We ran r2SCAN meta-GGA on Mg₅IrAu₂ (Pbam) and found that its electric field gradient Vzz at Ir is -5.42 ×10²¹ V/m², its Ir-site field-gradient asymmetry parameter is 0.54, its modulus of the iridium nuclear quadrupole coupling e²Qq/h is 107 MHz, its highest-frequency Ir NQR line is 56.1 MHz, its electric field gradient Vzz at Au is 20.3 ×10²¹ V/m² and its Au-site field-gradient asymmetry parameter is 0.11.

When the 193Ir Mössbauer spectrum of La₃IrAu (Pnma) is calculated with r2SCAN meta-GGA, the quadrupole splitting (QS) at the Ir site is -2.30 mm/s, the electric field gradient Vzz at Ir is -14.9 ×10²¹ V/m² and the Ir-site field-gradient asymmetry parameter is 0.09.

We ran r2SCAN+rVV10 on Na2TlOsBr8 (P2/m) and found that its electric field gradient Vzz at Os is 29.8 ×10²¹ V/m², its Os-site field-gradient asymmetry parameter is 0.76, its modulus of the osmium nuclear quadrupole coupling e²Qq/h is 619 MHz and its highest-frequency Os NQR line is 338 MHz.

When TiMnNi2Pt2Al2 (P-4m2) is calculated with r2SCAN + spin-orbit coupling, the orbital magnetic moment of platinum with spins along the a axis is 0.017 μ_B.